Calculated properties

## beta-Si3N4 (P6_3/m, no. 176), pair made of C substituting for N and Ge substituting for Si (CN–GeSi), charge 0, spin 1/2, on the N site with 3 Si at a mean 1.73 Å, about Cs symmetry, nucleus: Si with 3 N at 1.73 Å and 1 C at 1.80 Å, 1.8 Å from the atom with the most spin, mean of 2 alike
HSE06 results
remark: the isotropic part lacks core polarization
Fermi-contact hyperfine coupling a for silicon-29: 37.6 MHz
A_dip(²⁹Si) (A∥ = A_iso + 2A_dip): -1.28 MHz

## Si-I, S–vacancy pair (SSi–VSi), charge -1, spin 1/2, about Cs symmetry, nucleus: Si with 4 Si at 2.36 to 2.38 Å, 6.24 Å from the atom with the most spin, mean of 2 alike
DD-PBE0 on HSE06 geometries results
remark: sensitive to the k-mesh; rough, as it's sensitive to the k-mesh; the isotropic part lacks core polarization
Fermi-contact hyperfine coupling a for silicon-29: -14.5 MHz
A_dip(²⁹Si) (A∥ = A_iso + 2A_dip): -1.88 MHz

## Si2N2O (Cmc2_1, no. 36), Si vacancy (VSi), charge -1, spin 1/2, about C1 symmetry, nucleus: Si with 2 O at 1.66 to 1.81 Å and 3 N at 1.81 to 2.01 Å, part of the defect, 3.55 Å from the atom with the most spin
PBEsol on HSE06 geometries results
remark: this charge is never the stable one; the isotropic part lacks core polarization
Fermi-contact hyperfine coupling a for silicon-29: 2.43 MHz
A_dip(²⁹Si) (A∥ = A_iso + 2A_dip): -0.23 MHz

## 3C-SiC (F-43m), vacancy of C next to a vacancy of Si, 3C polytype, charge +1, spin 3/2, about C3v symmetry, nucleus: Si with 4 C at 1.88 to 1.89 Å, 4.61 Å from the atom with the most spin, mean of 6 alike
r2SCAN on HSE06 geometries results
remark: a state with opposed spins is lower; not HSE06's ground state; the isotropic part lacks core polarization
Fermi-contact hyperfine coupling a for silicon-29: -2.41 MHz
A_dip(²⁹Si) (A∥ = A_iso + 2A_dip): -0.48 MHz